WHfMo2Se8 [#25]
functional: MACE-MPA-0 (machine-learned potential)
remark: doubtful: it includes the strain energy of another functional's geometry
ΔHf: -0.70 eV per atom

MnFe3 [#221]
functional: LDA
remark: doubtful
ΔHf: -0.10 eV per atom

ordered Si0.5Ge0.5 [#1]
functional: MACE-MPA-0 (machine-learned potential)
ΔHf: 0.18 eV per atom

Hf2ZrSe3Te3 [#8], 2D form, 1-layer-thick film
functional: MACE-MPA-0 (machine-learned potential)
remark: doubtful: it includes the strain energy of another functional's geometry
ΔHf: -1.10 eV per atom

Mo3Ru3Co [#160]
functional: PBEsol
ΔHf: 0.18 eV per atom

In3Ga2Al3P8 [#8]
functional: r²SCAN
remark: doubtful: it includes the strain energy of another functional's geometry
ΔHf: -0.53 eV per atom

AlIn2GaTe2Se2 [#5]
functional: LDA
remark: doubtful: it includes the strain energy of another functional's geometry
ΔHf: -0.24 eV per atom

K2HgAs [P63/mmc]
functional: PBEsol
ΔHf: -0.24 eV per atom